Calculated properties

## a free-standing (100) film of 8 cation layers cut from tetragonal (P42/nmc) ZrO2, indexed on a 3.6 × 3.6 × 5.2 Å cell, with 1 HCl taken up on each face per 37 Å² cell
LDA on r2SCAN+rVV10 geometries results
remark: not checked against measurements; rough, as the bare film leaves this phase
integral adsorption energy per HCl, starting from the uncovered film (negative for exothermic uptake): -2.010 eV

## freestanding HfO2 membrane with (001) faces and 6 cation layers, derived from the polar oIII polymorph (Pca2_1), [001] polar axis, 1×2 in-plane cell, 2 OH⁻ per 52 Å² cell bound to the positive side, each balanced by one H⁺ bound to the negative side
r2SCAN on r2SCAN+rVV10 geometries results
remark: not checked against measurements; rough, as the bare film leaves this phase
ΔE per surface charge pair added by H2O uptake, vs. the bare slab (negative if favorable): -0.975 eV

## freestanding Hf0.5Zr0.5O2 membrane with (001) faces and 6 cation layers, derived from the polar oIII polymorph (Pca2_1), alternating hafnium and zirconium planes, polar direction c, 1 by 2 cell of area 53 Å² in which the positive face gains 3 F⁻ and the negative face has 3 O replaced by F
r2SCAN on r2SCAN+rVV10 geometries results
remark: not checked against measurements; includes the effect of the field from its faces' net charge; it may have no barrier to the lower form; rough, as the bare film leaves this phase; only metastable
energy change relative to the clean slab per surface charge pair added, with HF uptake and H2O release (negative if favourable): -2.512 eV